DFT results

Q: What does HSE03 give for a sheet of Zr2Se3Te (space group Cm) (1 layer) (remark: doubtful: this k-mesh is coarse for a metal)?
A: The E_vac − E_CBM is 5.03 eV.

Q: What does DFT-HSE06 give for tetragonal Ca4GeTe4S (space group I4)?
A: The median of the optical transition energies is 5.145 eV and the excess enthalpy over a mechanical mixture of I4 Ca4GeS5 and I4 Ca4GeTe5 is 22.04 meV/atom.

Task: estimate the DFT (LDA) result for a thin film exposing the (100) face of TaGeSb (slab thickness of about 7 Å, indexed in the ordered cell, Ta atoms nearest the surface replaced with Zr).
Answer: WF 4.14 eV

Task: estimate the DFT-r2SCAN result for a (110) slab of tetragonal Ba-Sr compound BaSr (space group I41/amd) (10.1 Å thick film).
Answer: near-Fermi-level density of states (DOS, window half-width ≈ 0.2 eV) 1.291 states/eV per atom

Task: estimate the HISS result for a (110) slab of orthorhombic Ba-Pt-Pd-Al compound BaPtPdAl2 (space group Cmme) (6.7 Å thick film) (remark: doubtful: it includes the strain energy of another functional's geometry).
Answer: specific surface energy 0.83 J m-2

Task: estimate the DD-RSH-CAM result for neutral antisite Sn on the Pt sublattice in orthorhombic platinum tin sulfide PtSnS (space group Pca21) (simulation box of 24 atoms).
Answer: calculated widest gap in the density of states around EF 0.263 eV and calculated gap between the highest occupied and lowest unoccupied levels 0.263 eV

Task: estimate the r2SCAN+D3(BJ) result for the (001) surface of GaAl2PAs2 (space group Immm) (22.7 Å film).
Answer: near-Fermi-level density of states (DOS, window half-width ≈ 0.2 eV) 0.340 states/eV per atom

Q: What does SCAN+rVV10 give for a neutral Hf vacancy in Li2HfTeO6 (space group R3) (70-atom cell)?
A: The total magnetization of the cell is 4 μB and the maximum spin magnetic moment on a single atom is 0.667 μB.

Task: estimate the DFT-HSE06 result for a (11-20) slab of hexagonal AuV4AsN2 (space group P-6m2) (6.0 Å thick film) (remark: doubtful: it includes the strain energy of another functional's geometry).
Answer: specific surface energy 1.67 J m-2

Task: estimate the DFT-r2SCAN result for IrAl3 (space group P42/mnm).
Answer: a-axis lattice constant 6.563 Å, c 6.364 Å, mass density 6.620 g/cc, average nearest-neighbor distance ⟨dNN⟩ 2.444 Å and closest atom–atom distance 2.431 Å

Task: estimate the HISS result for a thin film exposing the (110) face of Ti-Rh compound TiRh8 (~11 Å thick ({100} of the parent cubic lattice), outermost Rh replaced by Pd).
Answer: calculated Eg 0.00 eV

Q: What does DFT-r2SCAN give for a neutral Sc-on-Hf antisite in Sc2Hf2N3 (space group P-1) (28-atom cell)?
A: The near-Fermi-level density of states (DOS, window half-width ≈ 0.4 eV) is 0.310 states/eV per atom.

Task: estimate the DFT-r2SCAN result for vanadium substituting for Ga in rhombohedral lanthanum gallate (sublattice concentration 1/8).
Answer: substitutional energy -1.25 eV

Q: What does PET-OMat-S (machine-learned potential) give for rhombohedral Ti4Hf3C2N5 (space group R3m)?
A: The formation energy is -1.55 eV/atom.

Q: What does DFT-r2SCAN give for neutral interstitial Cu in tetragonal Cu-Ga compound CuGa5 (space group I4/mcm) (simulation box of 24 atoms)?
A: The maximum host-atom displacement Δr_max is 0.210 Å.

Q: What does rVV10 give for C substituting for N (site 1 of 2) in orthorhombic CoN2O2I (space group Pnma) (sublattice concentration 1/16) (remark: doubtful: the cell isn't fully relaxed)?
A: The total magnetization of the cell is 1 μB and the maximum spin magnetic moment on a single atom is 0.792 μB.